Task: estimate the DFT-r2SCAN result for tantalum carbide (Ta6C5) (C2/m).
Answer: imaginary part of the interband dielectric function at 3 eV 14 and imaginary part of the interband dielectric function at 5 eV 10